Computed values

Within HSE06 on r2SCAN geometries, a Ga atom (neighbours O at 1.83 and 1.91 Å; H at 1.56 Å; nearest metal Ga at 2.70 Å; 1.12 Å from the defect) at an O vacancy with one H 2.1 Å away (charge 0; as H on metal; the missing O was bonded to 3 Ga; the metals nearest to the vacant site are Ga at 1.1 Å, Ga at 1.8 Å, Ga at 3.0 Å, Ga at 3.5 Å and Ga at 3.7 Å) in amorphous-phase Ga2O3 (remark: a learned potential made the glass; this form is never the stable one in HSE06) is found to have a spin-up minus spin-down s-electron count in the atomic PAW sphere of 0.007 electrons, a p-projected spin density integrated over the atomic PAW sphere of 0.115 electrons and a d component of the site-projected spin magnetisation (PAW sphere) of 0.020 electrons.

Within HSE06 on r2SCAN geometries, a Zn atom (neighbours O at 1.91, 2.00 and 2.12 Å; H at 1.73 Å; nearest metal Ga at 3.24 Å; 1.73 Å from the defect) at an O vacancy holding one H (charge 0; as H on metal; the missing O was bonded to 2 Ga and 1 Zn; nearest metals Ga at 1.6 Å, Ga at 1.9 Å, Zn at 2.3 Å, Ga at 3.0 Å and Ga at 3.3 Å) in non-crystalline Ga-Zn oxide of metal composition Ga:Zn = 5:1 (remark: a learned potential made the glass; this form is never the stable one in HSE06) is found to have a spin-up minus spin-down s-electron count in the atomic PAW sphere of 0.026 electrons, a p-projected spin density integrated over the atomic PAW sphere of 0.030 electrons and a d component of the site-projected spin magnetisation (PAW sphere) of 0.011 electrons.

Within LAK on r2SCAN geometries, a Zn atom (neighbours O at 1.94, 1.98, 2.14 and 2.19 Å; nearest metal Ga at 2.70 Å; 6.2 Å from the defect) at an O vacancy holding one H (charge 0; as H on metal; the missing O was bonded to 1 In, 2 Ga and 1 Zn; nearest metals Ga at 1.8 Å, Zn at 2.1 Å, In at 2.3 Å, Ga at 2.4 Å and In at 3.3 Å) in amorphous InGaZnO4 (remark: a learned potential made the glass; it may ionize in a larger cell; this form is never the stable one in HSE06) is found to have a spin-up minus spin-down s-electron count in the atomic PAW sphere of 0.032 electrons, a p-projected spin density integrated over the atomic PAW sphere of 0.031 electrons and a d component of the site-projected spin magnetisation (PAW sphere) of 0.011 electrons.

An In atom (neighbours O at 2.02, 2.13, 2.14, 2.23 and 2.29 Å; nearest metal Zn at 3.00 Å; 4.92 Å from the defect) at an O vacancy with one H 2.4 Å away (charge 0; as H on metal; the missing O was bonded to 1 Ga and 2 Zn; the metals nearest to the vacant site are Zn at 1.6 Å, Ga at 1.8 Å, Ga at 2.7 Å, Zn at 2.9 Å and Zn at 3.4 Å) in amorphous In-Ga-Zn-O (In:Ga:Zn = 1:3:6) was studied in HSE06 on r2SCAN geometries (remark: a learned potential made the glass; this form is never the stable one in HSE06), where its spin-up minus spin-down s-electron count in the atomic PAW sphere equals 0.002 electrons, its p-projected spin density integrated over the atomic PAW sphere equals 0.002 electrons and its d component of the site-projected spin magnetisation (PAW sphere) equals 0.001 electrons.

An In atom (neighbours O at 2.11, 2.14 and 2.19 Å; H at 1.91 Å; nearest metal Zn at 3.06 Å; 1.91 Å from the defect) with the most spin in its sphere at an O vacancy with one H 3.6 Å away (charge 0; as H on metal; the missing O was bonded to 3 In; the metals nearest to the vacant site are In at 2.0 Å, In at 2.0 Å, In at 2.7 Å, In at 3.4 Å and In at 3.5 Å) in amorphous In-Zn oxide (In:Zn = 2:1) was studied in r2SCAN (remark: a learned potential made the glass; it may ionize in a larger cell; this form is never the stable one in HSE06), where its spin-up minus spin-down s-electron count in the atomic PAW sphere equals 0.080 electrons, its p-projected spin density integrated over the atomic PAW sphere equals 0.087 electrons and its d component of the site-projected spin magnetisation (PAW sphere) equals 0.002 electrons.

A Zn atom (neighbours O at 1.87, 2.00 and 2.01 Å; nearest metal In at 2.86 Å; 2.04 Å from the defect) at an O vacancy with one H 3.3 Å away (charge 0; as H on metal; the missing O was bonded to 4 Zn; the metals nearest to the vacant site are In at 1.8 Å, Zn at 2.0 Å, Zn at 2.1 Å, In at 2.5 Å and Zn at 3.4 Å) in non-crystalline In-Zn oxide of metal composition In:Zn = 1:5 was studied in HSE06 on r2SCAN geometries (remark: a learned potential made the glass; it may ionize in a larger cell; this form is never the stable one in HSE06), where its spin-up minus spin-down s-electron count in the atomic PAW sphere equals 0.047 electrons, its p-projected spin density integrated over the atomic PAW sphere equals 0.045 electrons and its d component of the site-projected spin magnetisation (PAW sphere) equals 0.006 electrons.

Within r2SCAN, a Ga atom (neighbours O at 1.82, 1.87, 1.88 and 1.88 Å; nearest metal Ga at 2.87 Å; 2.18 Å from the defect) at an O vacancy holding two H (charge +1; as H2; the missing O was bonded to 2 Ga and 2 Zn; nearest metals Ga at 2.2 Å, Ga at 2.3 Å, Zn at 2.3 Å, Zn at 2.4 Å and Zn at 3.4 Å) in non-crystalline Ga-Zn oxide of metal composition Ga:Zn = 2:1 (remark: a learned potential made the glass; this form is never the stable one in HSE06) is found to have a spin-up minus spin-down s-electron count in the atomic PAW sphere of 0.002 electrons, a p-projected spin density integrated over the atomic PAW sphere of 0.002 electrons and a d component of the site-projected spin magnetisation (PAW sphere) of 0.002 electrons.

A Ga atom (neighbours O at 1.80, 1.83 and 1.85 Å; H at 1.65 Å; nearest metal Ga at 2.84 Å; 1.65 Å from the defect) at an O vacancy holding one H (charge 0; as H on metal; the missing O was bonded to 2 Ga and 1 Zn; nearest metals Zn at 1.7 Å, Ga at 1.9 Å, Ga at 1.9 Å, Ga at 3.1 Å and Zn at 3.3 Å) in amorphous In-Ga-Zn-O (In:Ga:Zn = 1:2:1) was studied in LAK on r2SCAN geometries (remark: a learned potential made the glass; it may ionize in a larger cell; this form is never the stable one in HSE06), where its spin-up minus spin-down s-electron count in the atomic PAW sphere equals 0.024 electrons, its p-projected spin density integrated over the atomic PAW sphere equals 0.037 electrons and its d component of the site-projected spin magnetisation (PAW sphere) equals 0.008 electrons.

Within r2SCAN, an In atom (neighbours O at 2.04, 2.05, 2.08 and 2.13 Å; nearest metal Ga at 3.12 Å; 5.6 Å from the defect) at an O vacancy (charge +1; the missing O was bonded to 1 In and 2 Ga; nearest metals Ga at 2.0 Å, In at 2.0 Å, Ga at 2.5 Å, Ga at 3.0 Å and Ga at 3.4 Å) in amorphous In-Ga oxide (In:Ga = 1:2) (remark: a learned potential made the glass; this form is never the stable one in HSE06) is found to have a spin-up minus spin-down s-electron count in the atomic PAW sphere of 0.003 electrons, a p-projected spin density integrated over the atomic PAW sphere of 0.001 electrons and a d component of the site-projected spin magnetisation (PAW sphere) of 0.001 electrons.

A Ga atom (neighbours O at 1.84, 1.87, 1.87, 1.87 and 2.25 Å; nearest metal Ga at 2.90 Å; 5.66 Å from the defect) at an O vacancy holding one H (charge 0; as H on metal; the missing O was bonded to 4 Ga; nearest metals Ga at 1.9 Å, Ga at 2.1 Å, Ga at 2.5 Å, Ga at 2.5 Å and Ga at 2.6 Å) in non-crystalline In-Ga oxide of metal composition In:Ga = 1:5 was studied in HSE06 on r2SCAN geometries (remark: a learned potential made the glass; it may ionize in a larger cell; this form is never the stable one in HSE06), where its spin-up minus spin-down s-electron count in the atomic PAW sphere equals 0.006 electrons, its p-projected spin density integrated over the atomic PAW sphere equals 0.004 electrons and its d component of the site-projected spin magnetisation (PAW sphere) equals 0.001 electrons.

An In atom (neighbours O at 2.10, 2.14, 2.20, 2.23, 2.26 and 2.39 Å; nearest metal Zn at 2.89 Å; 5.44 Å from the defect) at an O vacancy holding one H (charge 0; as H on metal; the missing O was bonded to 1 In and 2 Zn; nearest metals Zn at 1.8 Å, Zn at 1.9 Å, In at 2.7 Å, Zn at 3.2 Å and Zn at 3.7 Å) in non-crystalline In-Zn oxide of metal composition In:Zn = 1:1 was studied in LAK on r2SCAN geometries (remark: a learned potential made the glass; this form is never the stable one in HSE06), where its spin-up minus spin-down s-electron count in the atomic PAW sphere equals 0.001 electrons, its p-projected spin density integrated over the atomic PAW sphere equals 0.000 electrons and its d component of the site-projected spin magnetisation (PAW sphere) equals 0.000 electrons.

An In atom (neighbours O at 2.04, 2.11, 2.15, 2.19 and 2.55 Å; nearest metal In at 3.21 Å; 2.26 Å from the defect) at an O vacancy with one H 2.6 Å away (charge 0; as H on metal; the missing O was bonded to 3 In; the metals nearest to the vacant site are In at 2.0 Å, In at 2.1 Å, In at 2.3 Å, Zn at 3.3 Å and Zn at 3.3 Å) in non-crystalline In-Zn oxide of metal composition In:Zn = 5:1 was studied in HSE06 on r2SCAN geometries (remark: a learned potential made the glass; it may ionize in a larger cell; this form is never the stable one in HSE06), where its spin-up minus spin-down s-electron count in the atomic PAW sphere equals 0.015 electrons, its p-projected spin density integrated over the atomic PAW sphere equals 0.005 electrons and its d component of the site-projected spin magnetisation (PAW sphere) equals 0.004 electrons.

Within HSE06 on r2SCAN geometries, a Zn atom (neighbours O at 1.89, 2.00, 2.02 and 2.03 Å; nearest metal Zn at 2.76 Å; 5.36 Å from the defect) at an O vacancy holding one H (charge 0; as H on metal; the missing O was bonded to 2 In and 2 Zn; nearest metals In at 1.9 Å, Zn at 2.2 Å, In at 2.3 Å, Zn at 2.3 Å and In at 3.3 Å) in amorphous In-Ga-Zn-O (In:Ga:Zn = 4:2:3) (remark: a learned potential made the glass; this form is never the stable one in HSE06) is found to have a spin-up minus spin-down s-electron count in the atomic PAW sphere of 0.002 electrons, a p-projected spin density integrated over the atomic PAW sphere of 0.001 electrons and a d component of the site-projected spin magnetisation (PAW sphere) of 0.001 electrons.

Within LAK on r2SCAN geometries, an In atom (neighbours O at 2.09, 2.09, 2.11, 2.17 and 2.43 Å; nearest metal Zn at 2.83 Å; 4.85 Å from the defect) at an O vacancy holding one H (charge 0; as H on metal; the missing O was bonded to 4 Zn; nearest metals Zn at 1.9 Å, Zn at 2.1 Å, Zn at 2.1 Å, Zn at 2.7 Å and Zn at 3.3 Å) in amorphous In-Zn oxide (In:Zn = 1:3) (remark: a learned potential made the glass; the structure isn't a minimum in HSE06; it may ionize in a larger cell; this form is never the stable one in HSE06) is found to have a spin-up minus spin-down s-electron count in the atomic PAW sphere of 0.003 electrons, a p-projected spin density integrated over the atomic PAW sphere of 0.001 electrons and a d component of the site-projected spin magnetisation (PAW sphere) of 0.000 electrons.

Within HSE06 on r2SCAN geometries, a Ga atom (neighbours O at 1.80, 1.89 and 1.89 Å; nearest metal In at 2.85 Å; 2.37 Å from the defect) with the most spin in its sphere at an O vacancy holding one H (charge 0; as H on metal; the missing O was bonded to 2 In, 1 Ga and 1 Zn; nearest metals In at 2.0 Å, Zn at 2.2 Å, Ga at 2.4 Å, In at 2.9 Å and Ga at 3.5 Å) in amorphous In-Ga-Zn-O (In:Ga:Zn = 2:3:1) (remark: a learned potential made the glass; it may ionize in a larger cell; this form is never the stable one in HSE06) is found to have a spin-up minus spin-down s-electron count in the atomic PAW sphere of 0.083 electrons, a p-projected spin density integrated over the atomic PAW sphere of 0.103 electrons and a d component of the site-projected spin magnetisation (PAW sphere) of 0.017 electrons.

An In atom (neighbours O at 2.10, 2.12, 2.15 and 2.21 Å; H at 1.80 Å; nearest metal Zn at 3.03 Å; 1.8 Å from the defect) at an O vacancy with one H 2.4 Å away (charge 0; as H on metal; the missing O was bonded to 2 In, 1 Ga and 1 Zn; the metals nearest to the vacant site are In at 2.0 Å, In at 2.1 Å, Ga at 2.2 Å, Zn at 2.5 Å and Zn at 3.6 Å) in amorphous In-Ga-Zn oxide (In:Ga:Zn = 1:3:2) was studied in LAK on r2SCAN geometries (remark: a learned potential made the glass; this form is never the stable one in HSE06), where its spin-up minus spin-down s-electron count in the atomic PAW sphere equals 0.003 electrons, its p-projected spin density integrated over the atomic PAW sphere equals 0.007 electrons and its d component of the site-projected spin magnetisation (PAW sphere) equals 0.001 electrons.